DFT results

Within LDA, Sn2GeZnO4 (Pm, monoclinic) is found to have an energy of mixing from Sn3ZnO4 and Ge3ZnO4 in the Pm structure of 6.525 meV/atom and a hole mass (harmonic mean over directions) of 0.615 m_e.
The (010) surface of Sc3Mn2PdGe3 (Amm2) (5.6 Å film) was studied in PBEsol (remark: not the ground state), where its surface energy equals 2.1 J/m².
Within PBEsol, a neutral Sr vacancy (site 1 of 2) in Sr2LaInTe4 (P2/m) (32-atom cell) (remark: doubtful) is found to have a net spin moment of the cell of 0.341 μB and a largest spin moment on one atom of 0.041 μB.
Within WC, HfPdSb (P-62m, hexagonal) is found to have a density of states within about 0.4 eV of the Fermi level of 0.621 states/eV per atom.
Within PET-OMat-S (machine-learned potential), Y4Zn3Ga (R-3m, rhombohedral) is found to have a bulk modulus of 58 GPa.
Cd_Zn (next to 4 Te) in Zn3STe2 (C222, orthorhombic) (1 out of 12) was studied in PBEsol, where its calculated gap between filled and empty levels equals 0.158 eV.
Within DD-r2SCANH, Mn_Mo (site 2 of 2) in beta-MgMoO4 (1 out of 4) is found to have a calculated gap between filled and empty levels of 3.656 eV, a net spin moment of the cell of 1 μB and a largest spin moment on one atom of 1.360 μB.
Within r2SCAN+SOC, the (11-20) surface of SrZn2In (R3m) (6.6 Å film) is found to have a calculated band gap of 0.0 eV.